Calculated properties

| Compound | Space group | Theory | Average interband contribution to Im(ε) in the 800–2500 nm range |
|---|---|---|---|
| Zr6AlSn | P-6m2, #187 | r2SCAN | 49 |
| SrInSi | P63/mmc | r2SCAN | 13 |